Computed values

* RhSi [P21/c], (010) surface, 4.6 Å film: PBE electron work function 4.76 eV
* Ni1 Si1(001) surface [Pmmn], 4.7 Å thick: PBEsol electron work function 4.45 eV; vs experimental value: Ni1 Si1 (Pnma): work function 4.82 eV
* C2 Ge1 Si5(010) surface [Cm], 10.6 Å thick: PBE electron work function 4.56 eV
* hcp Ag [P63/mmc], (10-10) surface, 4.9 Å film: revPBE electron work function 4.16 eV; vs experimental value: Ag (phase not stated): work function 4.3 eV (in vacuum)